Simulation summary

Nd2AlVO6 in P2_1/c, no. 14 was studied in r2SCAN+U, where its enthalpy of formation equals -3.43 eV atom⁻¹.
TiO2 in Pnma, no. 62 was studied in r2SCAN, where its Ti 3d orbital occupancy per atom equals 1.9, its mean energy of the filled titanium 3d states measured from the valence band edge equals -3.49 eV, its O 2p orbital occupancy per atom equals 4.9 and its mean energy of the filled oxygen 2p states measured from the valence band edge equals -2.63 eV.
Within r2SCAN, BaAg2In in R-3m, no. 166 is found to have a Fermi-level DOS projected onto Ba 5d orbitals (per eV per Ba atom) of 0.56, a Fermi-level DOS projected onto Ag 4d orbitals (per eV per Ag atom) of 0.060, a Fermi-level DOS projected onto In 5s orbitals (per eV per In atom) of 0.045 and a Fermi-level DOS projected onto In 5p orbitals (per eV per In atom) of 0.97.
CuScGeSe3 in Cmcm, no. 63 was studied in r2SCAN, where its Cu-site Vzz equals 1.11 ×10²¹ V/m², its (Vxx − Vyy)/Vzz at the Cu site equals 0.26, its magnitude of CQ(Cu) equals 5.88 MHz, its highest zero-field quadrupole resonance frequency of the Cu nuclei equals 2.97 MHz, its Sc-site Vzz equals -1.26 ×10²¹ V/m² and its (Vxx − Vyy)/Vzz at the Sc site equals 0.53.
Within r2SCAN, ZrTaNb2 in Fm-3m is found to have a shortest Ta–Nb bond length of 2.91 Å and a shortest Zr–Nb bond length of 2.91 Å.
Within r2SCAN, NiIr2Zn3 in Cmmm, no. 65 is found to have a volume-normalized absorption cross section of a small nanosphere in water (400–700 nm) of 18 μm²/μm³ and a volume-normalized absorption cross section of a small nanosphere in water (700–1350 nm) of 6.5 μm²/μm³.
Ce5AgSn3 in P63/mcm was studied in r2SCAN, where its calculated SOC-corrected band gap equals 0.00 eV.
Within r2SCAN+rVV10, InTi4Te8 in R3m, no. 160 is found to have a hydrostatic pressure coefficient of the energy gap of -12.0 meV/GPa, a calculated V(dE_g/dV) of 0.54 eV, a calculated slope of the minimum direct gap vs. ln(V/V0) of 0.83 eV, a d(log moment)/d(log volume) of 0.47 and a hydrostatic bulk modulus of 45.0 GPa.